Formula; Space group; Functional; Remark; Highest-frequency Γ mode without LO–TO splitting [cm^-1]
Li7SbO6; R3; r2SCANh; without LO-TO splitting; 715
triclinic bismuth titanium niobium oxide (BiTiNbO₆); P1; HSE06; without LO-TO splitting; 871